First-principles data

formula & system & theory & result \\
\hline
product complex of the gas-phase silylation InCp + SiH4 → In(SiH3) + CpH & multiplicity: singlet & ωB97X-D3(BJ) & entropy with respect to the infinitely separated reactants (298 K, 1 bar) -105.4 J/(mol K); q_Hirshfeld (first reactant fragment) 0.21 e \\
reactant complex (RC) for the ligand-exchange reaction ZnCl₂ + AlH(CH₃)₂ → ZnHCl + Al(CH₃)₂Cl in the gas phase & multiplicity: singlet & ωB97X-D3(BJ) & entropy with respect to the infinitely separated reactants (298 K, 1 bar) -151.9 J/(mol K); length of the additional Zn-C bond between the two reactants 2.07 angstrom; order of the additional zinc-carbon bond between the two reacting species from Mayer analysis 0.67; q_Hirshfeld (first reactant fragment) 0.03 e \\
gas-phase MoO₂F₂ + HCHO → Mo(HCOO)(OH)F₂ addition intermediate & singlet, whose only reacting bonds are the old H-C and the new C-O & ωB97X-D3(BJ) & entropy with respect to the infinitely separated reactants (298 K, 1 bar) -170.9 J/(mol K); length of the additional Mo-O bond between the two reactants 1.91 angstrom; order of the additional molybdenum-oxygen bond between the two reacting species from Mayer analysis 0.99; q_Hirshfeld (first reactant fragment) 0.08 e \\
reactant complex (RC) for the abstraction Zn(C₂H₅)₂(g) + CH₃(g) → Zn(CH₃CH)(C₂H₅)(g) + CH₄(g) & doublet spin state & ωB97X-D3(BJ) & entropy with respect to the infinitely separated reactants (298 K, 1 bar) -127.8 J/(mol K); length of the additional Zn-C bond between the two reactants 2.55 angstrom; order of the additional zinc-carbon bond between the two reacting species from Mayer analysis 0.25; q_Hirshfeld (first reactant fragment) -0.07 e; excess of spin-up over spin-down electrons on the first reactant's atoms 0.17 \\